1. InGaZnO4 quenched into the amorphous state at 3 K ps⁻¹, Zn atom (neighbours O at 1.91, 1.99, 2.09 and 2.26 Å; H at 1.81 Å; nearest metal Zn at 2.81 Å; 1.81 Å from the defect) at an O vacancy holding one H (charge +1; as H on metal; the missing O was bonded to 2 In, 1 Ga and 1 Zn; nearest metals In at 2.1 Å, Zn at 2.2 Å, Ga at 2.2 Å, In at 2.8 Å and Ga at 3.3 Å): r2SCAN (remark: such values missed their lab check; a learned potential made the glass; includes a lasting rearrangement of the glass) QCC C_Q for Zn-67 22.2 MHz, η (EFG) 0.54